Computed values

Compound	System	Method	Remark	Result
amorphous SiO2 with 4.1 OH per nm²	reaction O-[C3H9Si]* + WCl5 → O-WCl4* + [C3H9Si]Cl at a full inhibitor layer of (dimethylamino)trimethylsilane (bound by SiMe3(NMe2) + H* → SiC3H9* + C2H7N; 2.8 per nm²), 1.45 nm² cell	optB88-vdW//r2SCAN+rVV10	not checked against measurements; one patch of a glass that a learned potential made; the slab has a lower form	apparent barrier (transition state vs. separated reactants) 1.14 eV; surface reaction barrier starting from the adsorbed state 1.87 eV; reaction energy to the adsorbed products, relative to the separated reactants 0.37 eV; ΔE_rxn (separated reactants → separated products) 0.11 eV
isolated Li⁰–Sr⁰ atom pair	lowest state found, V(r)/(Z_1Z_2e²/4πε_0r)	scalar-relativistic r2SCAN	not checked against measurements	interatomic screening function at 0.35 Å separation 0.156; interatomic screening function at 0.4 Å separation 0.131; interatomic screening function at 0.45 Å separation 0.109; interatomic screening function at 0.5 Å separation 0.0908; interatomic screening function at 0.6 Å separation 0.0645; interatomic screening function at 0.7 Å separation 0.0479